First-principles data

tetragonal yttrium manganese rhodium germanide YMnRhGe₂ (space group I4̄m2) / r²SCAN / N(EF): 0.35 per eV per atom
tetragonal Au-Cd compound Au₃Cd (space group I4/mmm) / r²SCAN / N(EF) including spin-orbit coupling: 0.25 per eV per atom
monoclinic rubidium thorium chloride Rb₂ThCl₈ (space group C2/m) / r2SCAN+rVV10 shifted to the HSE06 gap / direct-transition absorption onset at α = 1 × 10⁴ cm⁻¹: 4.48 eV / computed offset of the absorption onset above the band gap: 0.13 eV / direct-transition absorption onset at α = 10 × 10⁴ cm⁻¹: 4.72 eV / direct optical absorption coefficient α at λ = 589 nm: 0.00 per μm / ideal solar cell efficiency for a 0.5 μm thick absorber with direct absorption only: 0.0 %
trigonal rubidium vanadium bromide RbVBr₃ (space group P3̄c1) / r2SCAN+U+rVV10 / shortest V–Br distance: 2.63 Å / shortest Rb–Br distance: 3.61 Å
trigonal protactinium neptunium vanadium oxide PaNpVO₆ (space group P3̄1c) / r²SCAN / Np-site μ_spin magnitude (incl. SOC): 2.58 μB / V-site μ_spin magnitude (incl. SOC): 1.44 μB / total spin moment (SOC included): 4.87 μB per formula unit
monoclinic Na₄Cd₂Si₃O₁₀ (space group C2/c) / r²SCAN / energy above hull (E_hull): 0.0 meV per atom / crystal binding energy relative to isolated atoms: 4.95 eV/atom / density: 3.71 g/cm^3 [observed: density = 3.71 g/cm³ (X-ray diffraction)]
Ag9In2Ga (space group P4/mmm) / r²SCAN / average interband ε₂ between 800 and 2500 nm: 24
CaPb(CO3)2 (space group R-3) / HSE / computed smallest direct gap: 5.79 eV / computed band gap in the presence of spin-orbit coupling: 5.03 eV / computed spin-orbit-corrected direct band-gap energy: 5.20 eV
tetragonal copper tungsten telluride Cu₂WTe₄ (space group I4̄2m) / r2SCAN+rVV10 / average net Bader charge per Cu atom: 0.14 e / average net Bader charge per W atom: 0.86 e / average net Bader charge per Te atom: -0.29 e
ZnInGa (space group C2/m) / r²SCAN / first-neighbor distance r(Zn–Zn): 2.60 Å / shortest Zn–Ga distance: 2.66 Å / shortest Zn–In distance: 2.72 Å
tetragonal Fe-Ni-Ir compound Fe₅NiIr₄ (space group P4/mmm) / r²SCAN / N(EF) including spin-orbit coupling: 0.38 per eV per atom / cohesive energy per atom with spin-orbit coupling (SOC): 5.46 eV/atom
triclinic BaMn₂AsN₂ (space group P1̄) / r²SCAN / largest on-site spin moment (sphere-integrated): 1.93 μB / E(best non-AM order) − E(best AM order): -242 meV per magnetic atom